Task: estimate the RPBE at r²SCAN's lattice result for the (Si(Ga) + N(As)) complex in ZB gallium(III) arsenide (charge -1, Cs symmetry, local vibrational mode: the highest of 5, shared by the defect's Si and N).
Answer: harmonic mode frequency ω (64-site supercell, Brillouin zone sampled at one point) 793 cm⁻¹

Task: estimate the rev-vdW-DF2 result for the band of the bend of OH bonded to Si (mixed with the Si-O stretch of OH bonded to Si; motion of the slab's own bonds; the lower in wavenumber of 2 such; 4 modes per cell) at the reacting site after the step O-H* + HfCp2Cl2 → O-Hf(C5H5)2Cl* + HCl on α-cristobalite SiO2(101) with 4.9 single silanols per nm² (1.6 nm² cell) (remark: such values missed their lab check in r2SCAN+rVV10; the product may have lower forms).
Answer: intensity-weighted average harmonic wavenumber 869 cm⁻¹

Task: estimate the r²SCAN+rVV10 result for the band of the C-C stretch of CH3 bonded to C (mixed with the skeletal bend at C bonded to three C and Hf; one mode per cell) at the reacting site after the step N-H* + Hf(MeCp)2Me(OMe) → N-Hf(MeCp)2(OMe)* + CH4 on β-Si3N4(0001) with 6.0 NH2 and 6.0 NH per nm² (1.5 nm² cell) (remark: such values missed their lab check in r2SCAN+rVV10; the product may have lower forms).
Answer: ν̃_harm 641 cm⁻¹ and harmonic frequency of the deuterated isotopologue (D replacing H) 583 cm⁻¹

Q: What does PBEsol give for the band of the bend of OH bonded to two Zn (mixed with the Mo-O stretch of O bonded to Ga and Mo; one mode per cell) at the reacting site before the step O-H* + O-MoO2Cl* → (O)2MoO2* + HCl (earlier: MoO2Cl2 binds at O-H and loses Cl as HCl) on amorphous InGaZnO4 with 6.9 OH/nm² (simulation cell of 1.2 nm²) (remark: such values missed their lab check in r2SCAN+rVV10; one small patch, and a learned potential made the glass)?
A: The ν̃_harm is 778 cm⁻¹.

Q: What does rev-vdW-DF2 give for the band of the symmetric Ru-C stretch of CH bonded to two C and Ru (one mode per cell) at the reacting site after the step RuCp2 → C10H9Ru* + H* (RuCp2 dissociates at a C-H bond of a ring) on Ir(111), with a quarter layer of O in fcc hollows (2×2) (simulation cell of 1.0 nm²) (remark: such values missed their lab check in r2SCAN+rVV10; the product may have lower forms)?
A: The ν̃_harm is 320 cm⁻¹.

Q: What does rev-vdW-DF2 give for the band of the bend of OH bonded to Hf and Zr (the higher in wavenumber of 2 such; one mode per cell) at the reacting site after the step O-H* + ZrCl4 → O-ZrCl3* + HCl on hydroxylated monoclinic HfO2(-111), with 2.3 terminal OH and 2.3 bridging OH per nm² (1.3 nm² cell) (remark: such values missed their lab check in r2SCAN+rVV10; the product may have lower forms)?
A: The ν̃_harm is 756 cm⁻¹.

Q: What does PBEsol give for the band of the Al-O stretch of OH bonded to Al (mixed with the bend of OH bonded to Al; 3 modes per cell) at the reacting site before the step O-H* + SiMe3(NMe2) → O-SiMe3* + HNMe2 on AlN(10-10) with 1 ML OH atop surface Al and 1 ML H atop surface N (one per site) (simulation cell of 0.9 nm²)?
A: The intensity-weighted average harmonic wavenumber is 760 cm⁻¹.

Q: What does rev-vdW-DF2 give for the band of the symmetric Si-C stretch of CH3 bonded to Si (one mode per cell) at the reacting site after the step N-H* + SiMe3(NMe2) → N-SiMe3* + HNMe2 on 2×1-reconstructed (100) face of silicon with each row consisting of identically oriented NH2–Si–Si–H dimers (simulation cell of 1.2 nm²) (remark: the product may have lower forms)?
A: The ν̃_harm is 577 cm⁻¹.

Task: estimate the r²SCAN+rVV10 result for the band of the antisymmetric Si-C stretch of CH3 bonded to Si (mixed with the rock of CH3 bonded to Si; skeletal bend at Si bonded to two C, N and O; the higher in wavenumber of 2 such; one mode per cell) at the reacting site after the step SiMe2(NMe2)2 → SiMe2(NMe2)* + NMe2* on pristine α-Al2O3(0001) (simulation cell of 1.4 nm²) (remark: such values missed their lab check in r2SCAN+rVV10; other bonds also changed, which the equation doesn't show; the product may have lower forms).
Answer: ν̃_harm 829 cm⁻¹ and harmonic frequency of the deuterated isotopologue (D replacing H) 744 cm⁻¹

Q: What does r2SCAN give for the (Si(In) + C(P)) complex in cubic indium(III) phosphide [#216] (charge 0, C3v symmetry, local vibrational mode: the 2nd highest of 6 found about its light atoms, 2-fold degenerate) (remark: further local modes may be missing)?
A: The ν_harm is 474 cm⁻¹, the harmonic mode frequency ω (64-site supercell, Brillouin zone sampled at one point) is 484 cm⁻¹, the harmonic wavenumber ν̃ with the defect's carbon-12 atom replaced by carbon-13 is 458 cm⁻¹ and the harmonic frequency with the defect's ²⁸Si replaced by ³⁰Si is 473 cm⁻¹.

Q: What does rev-vdW-DF2 give for the band of the umbrella of CH3 bonded to Si (3 modes per cell) at the reacting site after the step SiMe3(NMe2) → SiMe3* + NMe2* on bare Ge(100), with buckled dimers (p(2×2)) (1.3 nm² cell) (remark: the product may have lower forms)?
A: The intensity-weighted average harmonic wavenumber is 1221 cm⁻¹.

Q: What does PBEsol give for the band of the in-plane vibration of H bonded to three Ru (the higher in wavenumber of 2 such; one mode per cell) at the reacting site after the step MeOH → OMe* + H* (MeOH dissociates at a bond to H) on p(2×2)-O on Ru(0001) at a quarter monolayer in hcp hollows (simulation cell of 1.0 nm²) (remark: such values missed their lab check in r2SCAN+rVV10; the product may have lower forms)?
A: The ν̃_harm is 876 cm⁻¹.

Task: estimate the r²SCAN+rVV10 result for the band of the symmetric Cu-O stretch of O bonded to three Cu and Ru (2 modes per cell) at the reacting site after the step RuO4 → RuO3* + O* on clean Cu(111) (simulation cell of 0.9 nm²) (remark: such values missed their lab check in r2SCAN+rVV10; the product may have lower forms).
Answer: intensity-weighted average harmonic wavenumber 373 cm⁻¹

Task: estimate the PBEsol at r²SCAN's lattice result for Sc on Si's site next to interstitial O in 4H-SiC [P63mc] (4H polytype, charge 0, Cs symmetry, local vibrational mode: the highest of 2, mainly a stretch of C-O).
Answer: ν_harm 1212 cm⁻¹

Q: What does PBEsol at r²SCAN's lattice give for the (H(i) + V(Ti)) complex in rutile titania (charge -3, Cs symmetry, local vibrational mode: the highest of 2, mainly a stretch of O-H) (remark: the perfect host has unstable modes in r2SCAN)?
A: The ν_harm is 3456 cm⁻¹.

Task: estimate the r2SCAN result for Cl on S's site next to O on S's site in 2H-MoS2 [P63/mmc] (2H polytype, at the measured lattice, charge +1, C3v symmetry, local vibrational mode: the 3rd highest of 3, mostly of atoms other than the defect's O, in a phonon gap) (remark: its lab check passed, but had no case like this).
Answer: ν_harm 247 cm⁻¹

Task: estimate the r²SCAN+rVV10 result for the band of the O-H stretch of weakly hydrogen-bonded OH bonded to Hf and two La (one mode per cell) at the reacting site after the step O-HfCl3* + H2O → O-HfCl2(OH)* + HCl (earlier: HfCl4 binds at O-H and loses Cl as HCl) on (0001)-oriented hexagonal La2O3 with a hydroxylated surface (OH coverage: 10.0 nm⁻²) (simulation cell of 1.2 nm²) (remark: such values missed their lab check in r2SCAN+rVV10; one of several forms of this termination; the product may have lower forms).
Answer: ν̃_harm 3710 cm⁻¹ and harmonic frequency of the deuterated isotopologue (D replacing H) 2699 cm⁻¹